First-principles data

an isolated Si⁰–Sr⁰ atom pair (lowest electronic state found, relative to the separated-atom limit) was studied in scalar-relativistic r2SCAN (remark: not checked against measurements), where its interaction energy ΔE<sub>int</sub> at 0.5 Å equals 1090.5 eV, its interaction energy ΔE<sub>int</sub> at 0.6 Å equals 613.7 eV, its interaction energy ΔE<sub>int</sub> at 0.7 Å equals 373.2 eV, its interaction energy ΔE<sub>int</sub> at 0.8 Å equals 243.4 eV, its interaction energy ΔE<sub>int</sub> at 0.9 Å equals 165.9 eV and its interaction energy ΔE<sub>int</sub> at 1 Å equals 114.6 eV.
Within r2SCAN+rVV10, the band of the antisymmetric N-H stretch of weakly hydrogen-bonded NH2 bonded to Al (3 modes per cell) at the reacting site before the step N-H* + Hf(NEtMe)4 → N-Hf(NEtMe)3* + HNEtMe on (10-10) face of AlN whose topmost Al atoms each carry one NH<sub>2</sub> and whose topmost N atoms each carry one H (cell area 0.9 nm²) is found to have a harmonic band position averaged over modes with intensities as weights of 3555 cm^-1 and a harmonic band position after H → D exchange of 2613 cm^-1.
The reaction Al(iBu)3 → Al(iBu)2* + iBu* (Al(iBu)3 = triisobutylaluminium) on bare Mo(110) (1.54 nm² cell, gas at 10 Pa) was studied in transition-state theory on rev-vdW-DF2//r2SCAN+rVV10 (remark: this method missed its lab check on sticking probabilities), where its base-10 logarithm of the per-site net rate in s⁻¹ at 150 °C, assuming no competing reactions equals 4.3, its base-10 logarithm of the per-site net rate in s⁻¹ at 250 °C, assuming no competing reactions equals 4.2, its base-10 logarithm of the per-site net rate in s⁻¹ at 350 °C, assuming no competing reactions equals 4.2 and its base-10 logarithm of the per-site net rate in s⁻¹ at 450 °C, assuming no competing reactions equals 4.1.
Ca1 Co2 Si2 (I4/mmm) was studied in TASK (remark: not checked against measurements), where its (ρ₀λ)_a, constant mean free path equals 18.0 ×10⁻¹⁶ Ω m², its resistivity–mean free path product for transport along c, constant-λ approximation equals 13.0 ×10⁻¹⁶ Ω m² and its orientation-averaged ρ₀λ figure of merit in the constant-mean-free-path approximation equals 15.9 ×10⁻¹⁶ Ω m².
An In atom (bonded to 6 O; 3.63 Å from the defect) at interstitial H (charge +1; as a hydroxyl; nearest metals In at 2.5 Å, In at 2.6 Å, Zn at 2.8 Å, In at 3.1 Å and Ga at 3.3 Å) in a-InGaZnO (In:Ga:Zn = 10:1:1) was studied in LAK on r2SCAN geometries (remark: such values missed their lab check, which had only other elements; a learned potential made the glass), where its ¹¹⁵In nuclear quadrupole coupling constant (C_Q) equals 204 MHz.
Within r2SCAN on PBEsol geometries, non-crystalline Ta<sub>2</sub>Si (generated by melt quenching) (remark: a learned potential made the glass) is found to have a density of states at the Fermi level of 0.50 states/(eV atom) and an energy above the I4/mcm crystal of 0.340 eV/atom.
t-HfO<sub>2</sub> (P42/nmc) (on a (011) polar-phase template at -1% epitaxial strain, each phase in its own minimum-energy orientation) was studied in LDA (remark: not checked against measurements; the tetragonal cell is distorted, and is tetragonal only on average), where its direction-averaged optical permittivity equals 5.13.
Within HSE06 on r2SCAN geometries, a Ga atom (bonded to 4 O at 1.83 to 1.92 Å) in amorphous InGaZnO4 of low density (5.53 g/cm³) (defect-free, quenched sample 6) (remark: such values missed their lab check; a learned potential made the glass) is found to have a ⁷¹Ga quadrupole coupling C_Q (eQV_zz/h) of 22.7 MHz.
Within r²SCAN, SiGe (F-43m) with Bi replacing 3.7% of the Ge atoms (8.7×10²⁰ cm⁻³) (ordered-alloy model without spin-orbit coupling, periodic arrangement of neutral dopant atoms, undoped bulk r2SCAN cell dimensions) (remark: not checked against measurements) is found to have an electron–dopant scattering potential (rms matrix element × cell volume) for states 1.07 Å⁻¹ apart and 0.12 eV from the band edge of 46 eV Å³.
Within r2SCAN+rVV10, the etch step (*Si)GeHCl2 + H2O(g) → *SiH + GeHCl2(OH)(g) (H2O breaking the last Ge-Si back bond) on Si(111), with one H on each top Si atom (1.15 nm² cell) (remark: its k-points omit Γ, so the gap may be too wide) is found to have a highest occupied orbital energy of the initial slab on the absolute vacuum scale of -5.54 eV, a lowest unoccupied level of the slab relative to the vacuum level before reaction of -4.11 eV and a highest occupied orbital energy ε<sub>HOMO</sub> of the slab relative to E<sub>vac</sub> (post-step, any volatile product removed) of -5.05 eV.
Within r2SCAN+rVV10//rev-vdW-DF2, an adlayer of CH2CHCH2 on Si-terminated MnP-type RhSi(011) (axes b < a < c) (1.58 nm² cell) (remark: not checked against measurements; lies above a mixture of thinner and denser layers in rev-vdW-DF2) is found to have an integral formation energy per adsorbate at 6.9 nm⁻², CH<sub>4</sub>(g)/H<sub>2</sub>(g) references of 3.27 eV.
Within transition-state theory on rev-vdW-DF2//r2SCAN+rVV10, Mo(C6H6)2 adsorbed on a full inhibitor layer of (dimethylamino)trimethylsilane (bound by SiMe3(NMe2) + H* → SiC3H9* + C2H7N; 2.8 per nm²), less one molecule per cell, on non-crystalline SiO<sub>2</sub> with 4.1 surface OH groups per square nanometer (1.45 nm² supercell) (remark: not checked against measurements; a structure isn't fully relaxed; one patch of a glass that a learned potential made; the slab has a lower form; with estimated vibrations) is found to have an Arrhenius desorption activation energy of the intact molecule at 250 °C of 0.53 eV, a log10 k<sub>des</sub> (k<sub>des</sub> in s⁻¹) for desorption of the intact molecule at 150 °C of 10.1, a log10 k<sub>des</sub> (k<sub>des</sub> in s⁻¹) for desorption of the intact molecule at 250 °C of 11.4 and a log10 k<sub>des</sub> (k<sub>des</sub> in s⁻¹) for desorption of the intact molecule at 350 °C of 12.2.
gaseous BClBr (name: bromochloroboron) was studied in ωB97X-D3(BJ), where its Hirshfeld partial charge on boron equals 0.06 e, its Hirshfeld partial charge on chlorine equals -0.04 e, its Hirshfeld partial charge on bromine equals -0.03 e, its Hirshfeld spin density on B equals 0.73, its Hirshfeld spin density on Cl equals 0.13 and its Hirshfeld spin density on Br equals 0.14.
polar orthorhombic (Pca21) ZrO2 with Gd on 6.25% of the cation sites and F on 3.12% of the anion sites (stress-free, one quasi-random Zr30Gd2O62F2 cell, single domain, axis 1 the long one and 3 along the polarization as counted from fluorite) was studied in HSE (remark: not checked against measurements), where its piezoelectric charge constant d33 equals -1.6 pm/V, its piezoelectric charge constant d31 equals -4.5 pm/V, its piezoelectric charge constant d32 equals -2.2 pm/V, its piezoelectric charge constant d15 equals -4.2 pm/V, its piezoelectric charge constant d24 equals 8.0 pm/V and its d<sub>33,f</sub> with in-plane substrate clamping, along c equals -3.45 pm/V.
A Ga atom (neighbours O at 1.83, 1.86, 1.87 and 1.97 Å; nearest metal Zn at 2.99 Å; 4.58 Å from the defect) at an O vacancy (charge +1; the missing O was bonded to 1 Ga and 2 Zn; nearest metals Ga at 1.8 Å, Zn at 1.8 Å, Zn at 1.8 Å, Zn at 3.1 Å and Zn at 3.4 Å) in a-GaZnO (Ga:Zn = 1:5) was studied in HSE06 on r2SCAN geometries (remark: not checked against measurements; a learned potential made the glass; this method's Ga and In couplings were 30 to 70% too small in two measured radicals; the isotropic part lacks core polarization; this form is never the stable one in HSE06), where its isotropic average Tr(A)/3 of the ⁶⁹Ga hyperfine tensor equals 92.0 MHz, its gallium-69 principal hyperfine value of least magnitude equals 88.0 MHz, its intermediate-magnitude ⁶⁹Ga A-tensor principal component equals 88.0 MHz and its largest-magnitude principal component of the gallium-69 hyperfine interaction equals 100 MHz.
A Hf dopant on a B site (Hf<sub>B</sub>) in hexagonal BN was studied in DD-RSH-CAM, where its minimum Hf–N interatomic distance in charge state +1 equals 1.93 Å, its off-center distance of the Hf dopant, charge state +1 equals 1.05 Å, its minimum Hf–N interatomic distance in charge state 0 equals 1.96 Å, its off-center distance of the Hf dopant, charge state 0 equals 1.11 Å, its minimum Hf–N interatomic distance in charge state -1 equals 2.01 Å and its off-center distance of the Hf dopant, charge state -1 equals 1.20 Å.
the reaction AlH2I* → AlH2* + I* on Al/Ir-terminated IrAl(110) was studied in r2SCAN+rVV10//rev-vdW-DF2 (remark: the same calculation in rev-vdW-DF2 missed its lab check; a bond is so stretched that an adsorbate may be little more than its pieces; the barrier may be far too high, as the path may not begin at the reactant's lowest pose; the saddle is mainly another motion than the bond's breaking), where its activation energy from the adsorbed reactant equals 0.87 eV.
Within PBE0-D3(BJ)/SMD//B3LYP-D4 with no outer waters, the aqueous half-reaction [RuOF4(H2O)] + 2 H⁺ + 2 e⁻ ⇌ [RuF4(H2O)2] (remark: the same calculation in ωB97M-V/SMD missed its lab check; the method's mean absolute error on like measurements is 0.38 V) is found to have a standard half-cell reduction potential versus SHE of 1.80 V.
an isolated pair of neutral K and Pb atoms (lowest electronic state found) was studied in scalar-relativistic r2SCAN, where its highest occupied orbital eigenvalue ε<sub>H</sub> at 1.3 Å equals -3.15 eV, its highest occupied orbital eigenvalue ε<sub>H</sub> at 1.4 Å equals -3.04 eV, its highest occupied orbital eigenvalue ε<sub>H</sub> at 1.5 Å equals -2.95 eV, its highest occupied orbital eigenvalue ε<sub>H</sub> at 1.6 Å equals -2.88 eV, its highest occupied orbital eigenvalue ε<sub>H</sub> at 1.8 Å equals -2.77 eV and its highest occupied orbital eigenvalue ε<sub>H</sub> at 2 Å equals -2.69 eV.
the H adatom on CO-precovered, Si-terminated CoSi<sub>2</sub>(111) (3.6 CO per nm²) (surface cell area 1.12 nm²) was studied in r2SCAN+rVV10//rev-vdW-DF2 (remark: the same calculation in rev-vdW-DF2 missed its lab check on clean surfaces), where its E<sub>form</sub> (ref. H<sub>2</sub>(g)) equals -0.23 eV and its ΔΔE_ads vs. clean surface (positive = weaker binding) equals 0.28 eV.
Within LAK on r2SCAN geometries, an O atom (bonded to 3 In and 1 Zn at 1.94 to 2.27 Å) in a-InGaZnO (In:Ga:Zn = 4:2:3) (non-defective cell, melt-quench realization 5) (remark: such values missed their lab check; a learned potential made the glass) is found to have a ¹⁷O quadrupole coupling C_Q (eQV_zz/h) of -1.73 MHz.
Within rev-vdW-DF2, subsurface interstitial O under the Al/Rh-terminated RhAl(110) surface (the most weakly bound atom of an adsorbed layer of 10.6 O atoms/nm² (8 per cell), with the others left on the surface, most stable site 2.15 to 4.3 Å deep) (remark: this method missed its lab check on pure metals; the layer reconstructs the surface, and other reconstructions may be lower; a whole plane shifted sideways, so it may depend on the slab's size) is found to have an E<sub>rel</sub> with respect to O_ads of 3.60 eV.
Within B2GP-PLYP-D3(BJ)//ωB97X-D3(BJ), the gas-phase ion-pair formation e⁻ + SiMe2(OMe) → SiMe2⁺ + OCH3⁻ + e⁻ (remark: not checked against measurements) is found to have a thermochemical threshold E<sub>th</sub>(0 K) of 9.96 eV.
an isolated pair of neutral V and Ir atoms (lowest electronic state found, classical scattering by the repulsive part of the potential, by centre-of-mass energy) was studied in scalar-relativistic PBE0 (remark: not checked against measurements), where its MTCS at 100 eV equals 3.96 Å², its MTCS at 300 eV equals 2.64 Å², its MTCS at 1000 eV equals 1.54 Å² and its MTCS at 3000 eV equals 0.838 Å².